First-principles data

Formula	Symmetry	Theory	Result
SrPt6P2	Pa-3	DFT-r2SCAN	N(E$_F$) including spin-orbit coupling 0.34 per eV per atom
Y3RuSn3	C2/m	DFT-r2SCAN	N(E$_F$) including spin-orbit coupling 0.64 per eV per atom
TaNbP	Pnma	DFT-r2SCAN	N(E$_F$) including spin-orbit coupling 0.50 per eV per atom; SOC-corrected cohesive energy 6.57 eV atom⁻¹
Co-Rh-Pt compound Co$_2$RhPt$_9$	P4/mmm	DFT-r2SCAN	N(E$_F$) including spin-orbit coupling 0.97 per eV per atom; SOC-corrected cohesive energy 5.15 eV atom⁻¹
barium iridium oxide (Ba$_2$IrO$_6$)	Fm$\bar{3}$m	DFT-r2SCAN	N(E$_F$) including spin-orbit coupling 0.54 per eV per atom
Ta2NiSi2	C2/m	DFT-r2SCAN	N(E$_F$) including spin-orbit coupling 0.11 per eV per atom; SOC-corrected cohesive energy 6.44 eV atom⁻¹
lead bismuth uranium oxide (Pb$_2$BiUO$_8$)	Cmmm	DFT-r2SCAN	N(E$_F$) including spin-orbit coupling 0.24 per eV per atom
Sr-Zn-Bi compound Sr$_3$Zn$_2$Bi$_4$	C2/m	r2SCAN+rVV10	N(E$_F$) including spin-orbit coupling 0.47 per eV per atom
Ba-Ni-Ir-Ga compound Ba$_2$NiIrGa$_6$	R$\bar{3}$m	DFT-r2SCAN	N(E$_F$) including spin-orbit coupling 0.46 per eV per atom
La-Ir-Al compound La$_2$Ir$_2$Al$_3$	C2/m	DFT-r2SCAN	N(E$_F$) including spin-orbit coupling 0.51 per eV per atom; SOC-corrected cohesive energy 5.32 eV atom⁻¹
calcium yttrium antimonide (Ca$_3$YSb$_2$)	Immm	r2SCAN+rVV10	N(E$_F$) including spin-orbit coupling 0.45 per eV per atom
lanthanum platinum zinc germanide (La$_2$PtZn$_3$Ge$_4$)	P$\bar{4}$m2	DFT-r2SCAN	N(E$_F$) including spin-orbit coupling 0.29 per eV per atom
Ti-Ir-Cu-Zn compound TiIrCuZn	I$\bar{4}$m2	DFT-r2SCAN	N(E$_F$) including spin-orbit coupling 0.41 per eV per atom; SOC-corrected cohesive energy 4.56 eV atom⁻¹
gold silicide (AuSi)	C2/m	DFT-r2SCAN	N(E$_F$) including spin-orbit coupling 0.15 per eV per atom
La3RuTl	P63/m	DFT-r2SCAN	N(E$_F$) including spin-orbit coupling 0.32 per eV per atom
hafnium silicide (Hf$_3$Si)	I4/mmm	DFT-r2SCAN	N(E$_F$) including spin-orbit coupling 0.52 per eV per atom; SOC-corrected cohesive energy 5.95 eV atom⁻¹
Pt2ZrGe	Cmcm	DFT-r2SCAN	N(E$_F$) including spin-orbit coupling 0.42 per eV per atom
Sc4Bi2AsTe	P2/m	r2SCAN+rVV10	N(E$_F$) including spin-orbit coupling 0.36 per eV per atom
Mg-Au-Zn-Sn compound Mg$_2$Au$_4$ZnSn	R$\bar{3}$m	DFT-r2SCAN	N(E$_F$) including spin-orbit coupling 0.25 per eV per atom
Ag-Au-Al compound AgAuAl	P$\bar{6}$m2	DFT-r2SCAN	N(E$_F$) including spin-orbit coupling 0.29 per eV per atom
W6Mo5Mn	P-1	DFT-r2SCAN	N(E$_F$) including spin-orbit coupling 0.50 per eV per atom
Ba-Ca-Ir compound Ba$_2$CaIr	Immm	r2SCAN+rVV10	N(E$_F$) including spin-orbit coupling 0.53 per eV per atom
Y-Pd-Sn compound Y$_2$PdSn$_4$	Amm2	DFT-r2SCAN	N(E$_F$) including spin-orbit coupling 0.30 per eV per atom
BaIr4Si4	I4/m	DFT-r2SCAN	N(E$_F$) including spin-orbit coupling 0.38 per eV per atom